## aqueous Zr–N bond cleavage by H₂O₂ (O–O bond intact) in the Zr(OH)₃-NHZr(OH)₃ cluster model of an oxidized zirconium nitride surface, 3 additional explicit water molecules, 1 M etchant, pathway in which the metal first binds the incoming group
ωB97M-V/C-PCM//B3LYP-D4 results
remark: this method missed its lab check; includes the metal's uptake of water; the metal may hold too few waters; forms with a further bridge, which can be much lower, were left out
G_TS4 − ΣG(isolated reactants) at 25 °C (cleavage of the Zr–N bond and transfer of H): -163.2 kJ/mol
relative Gibbs energy of the post-reaction complex (25 °C, separated reactants as zero): -277.7 kJ/mol